First-principles data

compound, system, theory, remark, result
"1st TS of Si-Ge scission in SiGe wet etching (etchant HF, water solvent, cluster model SiH2(GeH3)-GeH3)", "4 further explicit waters, etchant at 1 mol/L, associative path; at this point: Si-F forms and 2 H transfers", B3LYP-D4/C-PCM, -, "Si(central)–Ge(leaving) bond length 2.479 angstrom; magnitude of the imaginary wavenumber 456 1/cm; internuclear distance of the nascent Si–F bond 2.057 angstrom; ∠(forming bond, bond to LG) 177 °"
a-In–Ga–Zn–O with cation ratio In:Ga:Zn = 3:1:1, "O atom (bonded to 3 In and 1 Zn; 2.97 Å from the defect) at an O vacancy with one H 4.0 Å away (charge -1; as H on metal; the missing O was bonded to 2 In and 2 Zn; the metals nearest to the vacant site are Ga at 1.6 Å, In at 1.6 Å, Zn at 2.1 Å, Ga at 3.2 Å and Zn at 3.4 Å)", DFT-r2SCAN, "such values missed their lab check; a learned potential made the glass; it may ionize in a larger cell; metals trap two of the electrons, and in HSE06 such forms are almost never as stable as charge +1", ¹⁷O NMR quadrupolar coupling parameter C_Q 2.84 MHz; η (EFG) 0.14
Sc substituting for one Ti atom at a depth of 4.5 Å in Ti(0001), -, rev-vdW-DF2, "magnetic, but relaxed without spin", vertical offset of Sc above the highest atoms of the clean substrate -4.49 angstrom; off-center displacement of Sc 0.04 angstrom; d_min(Sc–Ti) 2.91 angstrom; Bader charge on Sc 0.89 e; Δr_max (host atoms) 0.12 angstrom
the reaction CH2CH* → C2H2* + H* on Al-terminated Ni2Al3(10-11), -, RPBE//rev-vdW-DF2, not checked against measurements, ΔrE for separately adsorbed species -0.31 eV